Computed values

With r2SCAN meta-GGA, we obtain for Na2O in Pnma a formation energy from the elements of -1.30 eV per atom. Experimentally, Na2O (α, cubic) has a formation enthalpy of -418 kJ/mol, or -1.44 eV/atom (298 K).
With r2SCAN meta-GGA, we obtain for CeCoSi3 in I4mm a cell volume per atom of 16.0 Å³/atom.
With r2SCAN meta-GGA, we obtain for Y3NiIr2Sn3 in P-62m (no spin) a density ρ of 9.58 g/cm³, a cohesion energy of 5.40 eV per atom and an electronic DOS g(EF) of 0.44 per eV per atom.
Calculations on Rh2MnGe in I4/mmm with r2SCAN meta-GGA yield a density ρ of 10.02 g/cm³, an energy relative to competing phases of 32 meV per atom, a cohesion energy of 5.05 eV per atom and an electronic DOS g(EF) of 0.34 per eV per atom.
Calculations on iron metagermanate clinopyroxene in C2/c with r²SCAN+U yield a net magnetic moment μ of 0.00 μB/atom.
Calculations on LiClO4·H2O in P1 with G₀W₀@r²SCAN yield a theoretical minimum direct gap minus fundamental gap from G0W0, excluding exciton binding of 0.32 eV.
With HSE06+D3, we obtain for NaSbTeSe in Cc a cell volume per atom of 27.7 Å³/atom.
Calculations on NaBaBi in P-62m with HSE06 hybrid DFT yield a theoretical min. direct gap of 0.90 eV and a bandgap calculated with spin–orbit coupling (SOC) of 0.45 eV.